orthorhombic Al<sub>2</sub>GaP<sub>2</sub>As [Imm2, #44], applied [001]–[100] shear of +1.5% by PBE -> energy relative to the unstrained cell 0.902 meV/atom, shear stress 0.880 GPa
MnBr<sub>2</sub>, 2D sheet, same cell size and shape as FeBr<sub>2</sub> by LDA -> ionization potential 5.34 eV